Calculated properties

| formula | symmetry | lab value | functional | result |
|---|---|---|---|---|
| CaTeO<sub>3</sub> | R-3 | - | r²SCAN | mass density 4.08 g/cc; energy relative to competing phases 35 meV atom⁻¹; cohesive energy 4.67 eV/atom |
| Sc<sub>2</sub>Ru<sub>12</sub>P<sub>7</sub> (scandium ruthenium phosphide) | P-6 | - | r²SCAN | mass density 8.69 g/cc; energy relative to competing phases -27 meV atom⁻¹; cohesive energy 5.89 eV/atom; total density of states (TDOS) at E<sub>F</sub> 0.48 per eV per atom |
| Mg<sub>6</sub>Ni<sub>16</sub>Ge<sub>7</sub> (magnesium nickel germanide) | Fm-3m | - | r²SCAN | mass density 7.08 g/cc; energy relative to competing phases -36 meV atom⁻¹; cohesive energy 4.21 eV/atom; total density of states (TDOS) at E<sub>F</sub> 0.65 per eV per atom |
| CeSc<sub>2</sub>S<sub>4</sub> (cerium scandium sulfide) | Cmcm | - | r²SCAN | mass density 4.04 g/cc; energy relative to competing phases -4 meV atom⁻¹; cohesive energy 5.70 eV/atom; total density of states (TDOS) at E<sub>F</sub> 0.41 per eV per atom |
| Sb<sub>4</sub>S<sub>5</sub> | P2<sub>1</sub> | - | r2SCAN+rVV10 | mass density 4.09 g/cc; energy relative to competing phases 109 meV atom⁻¹; cohesive energy 3.14 eV/atom |
| intermetallic CeRh<sub>4</sub>Zn<sub>3</sub> | R-3m | - | r²SCAN | mass density 10.32 g/cc; energy relative to competing phases 31 meV atom⁻¹; cohesive energy 4.34 eV/atom; total density of states (TDOS) at E<sub>F</sub> 0.35 per eV per atom |
| Ni<sub>4</sub>Sc<sub>3</sub>Ge<sub>2</sub>Si<sub>2</sub> | Immm | - | r²SCAN | mass density 5.97 g/cc; energy relative to competing phases -23 meV atom⁻¹; cohesive energy 5.20 eV/atom; total density of states (TDOS) at E<sub>F</sub> 0.41 per eV per atom |
| MgSnN2 | Pna21 | - | r2SCAN+rVV10 | mass density 5.13 g/cc; energy relative to competing phases -141 meV atom⁻¹; cohesive energy 4.28 eV/atom |
| CrGeO<sub>4</sub> | C2/m | - | r2SCAN+U | mass density 5.52 g/cc; energy relative to competing phases 32 meV atom⁻¹; total density of states (TDOS) at E<sub>F</sub> 0.02 per eV per atom |
| Hf3SnO8 | P2 | - | r2SCAN+rVV10 | mass density 8.98 g/cc; energy relative to competing phases 40 meV atom⁻¹; cohesive energy 7.21 eV/atom |
| SrRh<sub>5</sub>As<sub>2</sub> (strontium rhodium arsenide) | Immm | - | r²SCAN | mass density 9.27 g/cc; energy relative to competing phases 28 meV atom⁻¹; cohesive energy 4.90 eV/atom; total density of states (TDOS) at E<sub>F</sub> 0.51 per eV per atom |
| Hf<sub>2</sub>CuSi<sub>2</sub> (hafnium copper silicide) | P4/mbm | - | r²SCAN | mass density 9.89 g/cc; energy relative to competing phases 116 meV atom⁻¹; cohesive energy 5.81 eV/atom; total density of states (TDOS) at E<sub>F</sub> 0.26 per eV per atom |
| ordered BeGe<sub>0.5</sub>Si<sub>0.5</sub>N<sub>2</sub> | I-4 | - | r²SCAN | mass density 4.15 g/cc; energy relative to competing phases 7 meV atom⁻¹; cohesive energy 5.49 eV/atom |
| CdGaO4B | No. 37 | - | r²SCAN | mass density 4.69 g/cc; energy relative to competing phases 12 meV atom⁻¹; cohesive energy 5.12 eV/atom |
| SiTe | R3m | - | optB86b-vdW | mass density 5.16 g/cc; energy relative to competing phases 192 meV atom⁻¹ |
| La3GaSe6 | Cmc21 | - | r2SCAN+rVV10 | mass density 5.45 g/cc; energy relative to competing phases 19 meV atom⁻¹; cohesive energy 5.11 eV/atom |
| TaNb3 | Fm-3m | - | r²SCAN | mass density 10.58 g/cc; energy relative to competing phases 7 meV atom⁻¹; cohesive energy 6.81 eV/atom; total density of states (TDOS) at E<sub>F</sub> 1.38 per eV per atom |
| Ho<sub>3</sub>Cu<sub>3</sub>Sb<sub>4</sub> (holmium copper antimonide) | I-43d | - | r²SCAN | mass density 9.05 g/cc; energy relative to competing phases -5 meV atom⁻¹ |
| Ca3Ti2O7 | Cmc21 | density 3.75 g/cm³ (annealed at 1200 C) | r2SCAN+rVV10 | mass density 3.84 g/cc; energy relative to competing phases 12 meV atom⁻¹; cohesive energy 6.50 eV/atom |
| CaGa<sub>4</sub>O<sub>7</sub> (calcium gallium oxide) | C2/c | - | r²SCAN | mass density 4.41 g/cc; energy relative to competing phases -2 meV atom⁻¹; cohesive energy 5.08 eV/atom |
| intermetallic Ti<sub>3</sub>Pd<sub>2</sub> | P4/mmm | - | PBEsol | mass density 7.74 g/cc; energy relative to competing phases 52 meV atom⁻¹; total density of states (TDOS) at E<sub>F</sub> 1.12 per eV per atom |
| Rb<sub>3</sub>Ga<sub>2</sub>As<sub>2</sub> (rubidium gallium arsenide) | Immm | - | LDA | mass density 4.31 g/cc; energy relative to competing phases 2 meV atom⁻¹; total density of states (TDOS) at E<sub>F</sub> 0.33 per eV per atom |
| Rb<sub>3</sub>Ag<sub>2</sub>F<sub>6</sub> (rubidium silver fluoride) | C2/c | - | r²SCAN | mass density 4.75 g/cc; energy relative to competing phases 11 meV atom⁻¹; cohesive energy 3.39 eV/atom |
| Al<sub>2</sub>Mg<sub>2</sub>Se<sub>4</sub>S | P-3m1 | - | vdW-DF3-opt2 | mass density 3.69 g/cc; energy relative to competing phases 34 meV atom⁻¹ |